DFT results

Ti4CN3 in P-3m1, neutral C vacancy, 32-atom cell by PBEsol => DOS near EF (about ±0.4 eV) 0.344 states/eV per atom
trigonal Ta₃NbSi₄C₈ in P3m1, no. 156, Sb_Si (site 4 of 4), 25% Sb-doped by PBE => DOS near EF (about ±0.4 eV) 0.274 states/eV per atom
hexagonal TaSiC₂ in P6₃mc, no. 186, Cr_Ta, site fraction 1/8 by PBE => DOS near EF (about ±0.4 eV) 0.354 states/eV per atom, spin polarisation near the Fermi level 4.78 %, net spin magnetisation per cell 2.117 μB, largest single-site spin moment (m_max) 1.885 μB
tetragonal CuIn₂O₄ in I4₁/amd, no. 141, neutral Liᵢ, 28 atoms/cell by PBEsol (remark: doubtful) => DOS near EF (about ±0.4 eV) 0.450 states/eV per atom, spin polarisation near the Fermi level -65.22 %, net spin magnetisation per cell 3 μB
tetragonal BaPbGe₂O₆ in P4/mmm, no. 123, Al_Ge, 25% Al-doped by PBE => DOS near EF (about ±0.4 eV) 0.269 states/eV per atom
Hf6NiSb2 in P31m by r²SCAN => DOS near EF (about ±0.4 eV) 0.562 states/eV per atom
In2GaSb3 in P3m1, neutral In vacancy (site 1 of 2), 24-atom cell by PBEsol (remark: doubtful) => DOS near EF (about ±0.4 eV) 0.343 states/eV per atom
Hf5C2N3 in C2/m by r²SCAN => DOS near EF (about ±0.4 eV) 0.227 states/eV per atom
ZrPtNiSi2 in F222 by PBE => DOS near EF (about ±0.4 eV) 0.601 states/eV per atom
trigonal SnSTe in P3m1, no. 156, Cl_S (site 1 of 2), site fraction 1/8 by rev-vdW-DF2 => DOS near EF (about ±0.4 eV) 0.490 states/eV per atom
Mo2CoPtSi8 in P2/m by PBE => DOS near EF (about ±0.4 eV) 0.379 states/eV per atom
monoclinic TaNbW₂SeS₇ in Pm, no. 6 by rev-vdW-DF2 => DOS near EF (about ±0.4 eV) 0.345 states/eV per atom
A15 Ti₃Au, Ag_Au, 12.5% Ag-doped by r²SCAN => DOS near EF (about ±0.4 eV) 1.020 states/eV per atom
TiMoN in P31m, neutral N vacancy (site 1 of 2), 27-atom cell by LDA => DOS near EF (about ±0.4 eV) 0.576 states/eV per atom
orthorhombic In₂Al₂N₃P in Pmm2, no. 25, Zn_Al (next to 2 N), site fraction 1/8 by PBEsol => DOS near EF (about ±0.4 eV) 0.092 states/eV per atom
tetragonal Zr₂TaC₂N in I4/mmm, no. 139, Ti_Zr, site fraction 1/10 by r²SCAN => DOS near EF (about ±0.4 eV) 0.278 states/eV per atom